DFT results

Fe2W Laves phase, element: Fe by r2SCAN meta-GGA -> span of ⁵⁷Fe chemical isomer shifts among the iron sites 0.00 mm/s, ⁵⁷Fe quadrupole splitting 0.79 mm/s